Simulation summary

the Hf6C3N2O (100) surface in C2/m (13.7 Å thin film) was studied in WC, where its density of states within about 0.2 eV of the Fermi level equals 0.232 states/eV per atom.

Within DFT-PBEsol, palladium-site cobalt (site 3 of 4) in NiPd7Pt4 in P-3m1 (3.57% Co doping) (remark: doubtful) is found to have a density of states within about 0.4 eV of the Fermi level of 1.547 states/eV per atom, a net spin moment of the cell of 8.664 μB and a largest spin moment on one atom of 2.079 μB.

ZrBi3Ag2NaS8 in C2/m was studied in mBEEF (remark: doubtful: it includes the strain energy of another functional's geometry), where its formation energy equals -0.68 eV per atom.

Within DFT-PBEsol, a neutral boron interstitial in RhIr6Mo in P-6m2 (vs. pure elements, 24 atoms/cell) is found to have a formation energy of 1.55 eV.

rocksalt TiC in Fm-3m was studied in DFT-HSE06, where its density of states within about 0.4 eV of the Fermi level equals 0.099 states/eV per atom.

Within DFT-HSE06, CaSnO3 in Cmcm is found to have a calculated smallest direct gap of 4.384 eV.

Within DFT (LDA), the Hf2Se3 (110) surface in P21/m (12.7 Å thin film) (remark: doubtful: it includes the strain energy of another functional's geometry) is found to have a surface energy of 1.47 J/m².

the CuZr2Si4 (001) surface in Cmcm (7.3 Å thin film) was studied in DFT-HSE06, where its work function equals 4.31 eV.

Yttrium-site molybdenum in fergusonite NbYO4 in C2/c (1 out of 4) was studied in DFT-HSE06 (remark: doubtful: it includes the strain energy of another functional's geometry), where its substitution energy equals 7.11 eV.

Within DFT-PBEsol, the Pd2CaPAs (100) surface in I4mm (4.2 Å thin film) is found to have a surface energy of 0.95 J/m².

Within DFT (LDA), Pb2SnSe4 in Cm is found to have a density of states within about 0.4 eV of the Fermi level of 0.329 states/eV per atom.

A (101) slab of RuNb8 (slab thickness ca. 9 Å, Miller indices {310} in the underlying cubic lattice, Hf substitution at the outermost Nb positions) was studied in DFT-PBEsol, where its mean distance to the nearest neighbour equals 2.713 Å, its height between the outermost atoms equals 8.229 Å and its distance from a replaced site to the nearest atom of the rest of the film equals 2.643 Å.

Gallium-site aluminum in GaCrSe3 in P-1 (1 out of 6) was studied in rVV10, where its net spin moment of the cell equals 18 μB and its largest spin moment on one atom equals 2.933 μB.

Al2Au2MgBa in P-3m1 was studied in r2SCAN+D4, where its volume equals 22.9 Å³ per atom.

Within DFT-PBEsol, a neutral Ge vacancy (site 8 of 10) in Sn5Ge10Si in P3m1 (48-atom cell, from the pure elements) is found to have a formation energy of 1.15 eV.

Within DFT-PBEsol, gallium-site aluminum (site 2 of 2) in Ga3V in I4/mmm (1 out of 27) is found to have a density of states within about 0.4 eV of the Fermi level of 0.334 states/eV per atom.